DFT results

Hg2SSe [I-42d], (110) surface, 12.7 Å film by r²SCAN → ⟨d_NN⟩ 2.532 Å, slab thickness between the outermost nuclei 11.18 Å, minimum atomic pair distance r_min 2.490 Å
BaAgSbSe3 [P21/m], (010) surface, 12.7 Å film by GGA-PBEsol → ⟨d_NN⟩ 2.736 Å, slab thickness between the outermost nuclei 11.81 Å, minimum atomic pair distance r_min 2.553 Å
V5Pd [C2/m], (100) surface, 4.4 Å film by r²SCAN (remark: doubtful) → ⟨d_NN⟩ 2.537 Å, slab thickness between the outermost nuclei 2.970 Å, minimum atomic pair distance r_min 2.508 Å
Al5As2Sb3 [Cm], (010) surface, t_film = 4.2 Å by HSE → ⟨d_NN⟩ 2.486 Å, slab thickness between the outermost nuclei 3.045 Å, minimum atomic pair distance r_min 2.389 Å
YbNi4P2 [P42/mnm], (001) surface, t_film = 3.5 Å by r²SCAN → ⟨d_NN⟩ 2.241 Å, slab thickness between the outermost nuclei 2.201 Å, minimum atomic pair distance r_min 2.137 Å
IrCo5 [Cm], (010) surface, t_film = 3.8 Å by GGA-PBEsol → ⟨d_NN⟩ 2.354 Å, slab thickness between the outermost nuclei 2.614 Å, minimum atomic pair distance r_min 2.306 Å
ScVFe2 [P4/mmm], (110) surface, t_film = 4.1 Å by r²SCAN (remark: doubtful) → ⟨d_NN⟩ 2.434 Å, slab thickness between the outermost nuclei 2.826 Å, minimum atomic pair distance r_min 2.331 Å
Cs2PtF6 [Fm-3m], (110) surface, t_film = 12.7 Å by r²SCAN → ⟨d_NN⟩ 2.209 Å, slab thickness between the outermost nuclei 12.10 Å, minimum atomic pair distance r_min 1.948 Å
Fe4NiAl5 [P4/mmm], (110) surface, t_film = 4.0 Å by GGA-PBEsol → ⟨d_NN⟩ 2.477 Å, slab thickness between the outermost nuclei 2.965 Å, minimum atomic pair distance r_min 2.443 Å
MgCd3Zn2S6 [P31m], (10-10) surface, t_film = 17.9 Å by HSE → ⟨d_NN⟩ 2.393 Å, slab thickness between the outermost nuclei 16.63 Å, minimum atomic pair distance r_min 2.260 Å
V3Mo2Ru [P4/mmm], (110) surface, t_film = 6.4 Å by r²SCAN → ⟨d_NN⟩ 2.560 Å, slab thickness between the outermost nuclei 4.296 Å, minimum atomic pair distance r_min 2.486 Å
CaPdBi, slab model of the (110) surface, ca. 7 Å thick, outermost calcium exchanged for strontium by GGA-PBEsol → ⟨d_NN⟩ 2.830 Å, height difference Δz between the highest and lowest atoms 5.234 Å, first-neighbor distance from a substitutional site to the film's host atoms 3.013 Å
CaZn2Al2, slab model of the (100) surface, ca. 8 Å thick, outermost aluminum exchanged for gallium by GGA-PBEsol → ⟨d_NN⟩ 2.634 Å, height difference Δz between the highest and lowest atoms 6.334 Å, first-neighbor distance from a substitutional site to the film's host atoms 2.553 Å
GeO2 [Pnma], (100) surface, t_film = 9.7 Å by HSE → ⟨d_NN⟩ 1.773 Å, slab thickness between the outermost nuclei 6.279 Å, minimum atomic pair distance r_min 1.710 Å
VMn2Co [Fm-3m], (110) surface, t_film = 8.0 Å by r²SCAN (remark: doubtful) → ⟨d_NN⟩ 2.500 Å, slab thickness between the outermost nuclei 6.523 Å, minimum atomic pair distance r_min 2.460 Å
Li6NCl3 [P-3m1], (11-20) surface, t_film = 7.2 Å by HSE → ⟨d_NN⟩ 2.132 Å, slab thickness between the outermost nuclei 5.698 Å, minimum atomic pair distance r_min 1.857 Å
Mg4TiPt5 [P4/mmm], (110) surface, t_film = 6.2 Å by r²SCAN → ⟨d_NN⟩ 2.665 Å, slab thickness between the outermost nuclei 4.618 Å, minimum atomic pair distance r_min 2.557 Å
VCo4Al5 [P4/mmm], (110) surface, t_film = 7.9 Å by r²SCAN → ⟨d_NN⟩ 2.414 Å, slab thickness between the outermost nuclei 6.222 Å, minimum atomic pair distance r_min 2.371 Å
CdHg4SSe4 [I-4m2], (100) surface, t_film = 8.6 Å by r²SCAN → ⟨d_NN⟩ 2.572 Å, slab thickness between the outermost nuclei 7.223 Å, minimum atomic pair distance r_min 2.481 Å
CsRbZn2P2 [P-3m1], (11-20) surface, 4.1 Å film by HSE → ⟨d_NN⟩ 2.632 Å, slab thickness between the outermost nuclei 4.562 Å, minimum atomic pair distance r_min 2.216 Å
CaGeO3 [C2/c], (001) surface, t_film = 8.0 Å by HSE → ⟨d_NN⟩ 1.842 Å, slab thickness between the outermost nuclei 6.938 Å, minimum atomic pair distance r_min 1.687 Å
Mg2NiCu [Fm-3m], (110) surface, t_film = 6.5 Å by r²SCAN → ⟨d_NN⟩ 2.580 Å, slab thickness between the outermost nuclei 4.529 Å, minimum atomic pair distance r_min 2.490 Å
pyrite PdN2 [Pa-3], (001) surface, 9.7 Å film by GGA-PBEsol → ⟨d_NN⟩ 1.493 Å, slab thickness between the outermost nuclei 11.07 Å, minimum atomic pair distance r_min 1.220 Å
CoTeS [P3m1], nanosheet, 4-layer by r2SCAN+rVV10 → ⟨d_NN⟩ 2.340 Å, height difference Δz between the highest and lowest atoms 19.06 Å, average spacing between neighboring layers 5.481 Å
TiNi2Al5 [I4/mmm], (100) surface, 3.9 Å film by r²SCAN → ⟨d_NN⟩ 2.428 Å, slab thickness between the outermost nuclei 2.067 Å, minimum atomic pair distance r_min 2.358 Å
CdZnS2 [I-42d], (110) surface, t_film = 4.0 Å by HSE → ⟨d_NN⟩ 2.314 Å, slab thickness between the outermost nuclei 2.555 Å, minimum atomic pair distance r_min 2.258 Å
AgSb2Te4 [R-3m], nanosheet, 2-layer by r2SCAN+D3(BJ) → ⟨d_NN⟩ 2.965 Å, height difference Δz between the highest and lowest atoms 24.11 Å, average spacing between neighboring layers 13.55 Å
CsAu2P [Cmcm], (010) surface, 14.4 Å film by HSE → ⟨d_NN⟩ 2.685 Å, slab thickness between the outermost nuclei 11.44 Å, minimum atomic pair distance r_min 2.353 Å
Ga2Al2BAs5 [R3m], (11-20) surface, t_film = 3.9 Å by HSE → ⟨d_NN⟩ 2.269 Å, slab thickness between the outermost nuclei 2.627 Å, minimum atomic pair distance r_min 1.973 Å
NbMo2 [I4/mmm], (110) surface, t_film = 11.2 Å by r²SCAN → ⟨d_NN⟩ 2.683 Å, slab thickness between the outermost nuclei 9.045 Å, minimum atomic pair distance r_min 2.626 Å
CaRhBi [Pnma], (110) surface, 7.9 Å film by r²SCAN → ⟨d_NN⟩ 2.741 Å, slab thickness between the outermost nuclei 7.632 Å, minimum atomic pair distance r_min 2.591 Å
Fe2PtNi [R-3m], (10-10) surface, t_film = 5.3 Å by GGA-PBEsol → ⟨d_NN⟩ 2.443 Å, slab thickness between the outermost nuclei 4.663 Å, minimum atomic pair distance r_min 2.359 Å